First-principles data

Q: What does r2SCAN meta-GGA give for rhombohedral VCu<sub>3</sub>Te<sub>3</sub>S (R3m) (300 K)?
A: The median phonon mean free path for heat conduction is 110 nm, the median group velocity of heat-carrying phonons is 1.7 km s⁻¹ and the median phonon scattering time for heat-carrying modes is 57 ps.

Task: estimate the r2SCAN meta-GGA result for rhombohedral TlKO<sub>2</sub> (R-3m) (300 K).
Answer: median phonon mean free path for heat conduction 14 nm, median group velocity of heat-carrying phonons 2.3 km s⁻¹ and median phonon scattering time for heat-carrying modes 6.1 ps

Q: What does r2SCAN meta-GGA give for Hf (P6/mmm) (at 300 K)?
A: The median phonon mean free path for heat conduction is 30 nm, the median group velocity of heat-carrying phonons is 2.0 km s⁻¹ and the median phonon scattering time for heat-carrying modes is 16 ps.

Q: What does r2SCAN meta-GGA give for trigonal NbHfLaO<sub>6</sub> (P-31c) (300 K)?
A: The median phonon mean free path for heat conduction is 14 nm, the median group velocity of heat-carrying phonons is 2.4 km s⁻¹ and the median phonon scattering time for heat-carrying modes is 5.5 ps.

Q: What does r2SCAN+rVV10 give for monoclinic ThTe<sub>3</sub> (thorium tritelluride) (P2<sub>1</sub>/m) (600 K)?
A: The median phonon mean free path for heat conduction is 13 nm, the median group velocity of heat-carrying phonons is 1.3 km s⁻¹ and the median phonon scattering time for heat-carrying modes is 9.0 ps.

Q: What does r2SCAN meta-GGA give for BaY2ZnO5 (Pnma) (at 300 K)?
A: The median phonon mean free path for heat conduction is 34 nm, the median group velocity of heat-carrying phonons is 2.9 km s⁻¹ and the median phonon scattering time for heat-carrying modes is 10 ps.

Q: What does r2SCAN+rVV10 give for PrYbSe3 (Cmcm) (at 300 K)?
A: The median phonon mean free path for heat conduction is 13 nm, the median group velocity of heat-carrying phonons is 1.6 km s⁻¹ and the median phonon scattering time for heat-carrying modes is 8.3 ps.

Task: estimate the r2SCAN meta-GGA result for orthorhombic Ga<sub>2</sub>Sr<sub>5</sub>N<sub>4</sub> (Cmce) (600 K).
Answer: median phonon mean free path for heat conduction 14 nm, median group velocity of heat-carrying phonons 2.4 km s⁻¹ and median phonon scattering time for heat-carrying modes 5.9 ps

Task: estimate the r2SCAN+rVV10 result for rhombohedral LaCaPS (R3m) (300 K).
Answer: median phonon mean free path for heat conduction 33 nm, median group velocity of heat-carrying phonons 2.5 km s⁻¹ and median phonon scattering time for heat-carrying modes 12 ps

Task: estimate the r2SCAN meta-GGA result for cubic AlRhFeHf (F-43m) (300 K).
Answer: median phonon mean free path for heat conduction 120 nm, median group velocity of heat-carrying phonons 3.0 km s⁻¹ and median phonon scattering time for heat-carrying modes 32 ps

Task: estimate the r2SCAN+U result for rhombohedral MoSiP<sub>3</sub>O<sub>11</sub> (R-3c) (300 K).
Answer: median phonon mean free path for heat conduction 65 nm, median group velocity of heat-carrying phonons 3.1 km s⁻¹ and median phonon scattering time for heat-carrying modes 21 ps

Task: estimate the r2SCAN+rVV10 result for In4GeSb2Te (I-42m) (at 300 K).
Answer: median phonon mean free path for heat conduction 140 nm, median group velocity of heat-carrying phonons 1.8 km s⁻¹ and median phonon scattering time for heat-carrying modes 75 ps

Task: estimate the r2SCAN+U result for CoPO4 (Pnma) (at 600 K).
Answer: median phonon mean free path for heat conduction 13 nm, median group velocity of heat-carrying phonons 3.5 km s⁻¹ and median phonon scattering time for heat-carrying modes 3.9 ps

Q: What does r2SCAN+U give for trigonal InCoAgF<sub>6</sub> (P-31c) (300 K)?
A: The median phonon mean free path for heat conduction is 6.7 nm, the median group velocity of heat-carrying phonons is 1.5 km s⁻¹ and the median phonon scattering time for heat-carrying modes is 3.9 ps.

Task: estimate the r2SCAN meta-GGA result for rhombohedral MgLa<sub>2</sub>SiO<sub>6</sub> (R-3) (300 K).
Answer: median phonon mean free path for heat conduction 4.6 nm, median group velocity of heat-carrying phonons 3.0 km s⁻¹ and median phonon scattering time for heat-carrying modes 2.4 ps

Q: What does r2SCAN meta-GGA give for orthorhombic CrNdS<sub>3</sub> (Pnma) (300 K)?
A: The median phonon mean free path for heat conduction is 37 nm, the median group velocity of heat-carrying phonons is 2.8 km s⁻¹ and the median phonon scattering time for heat-carrying modes is 11 ps.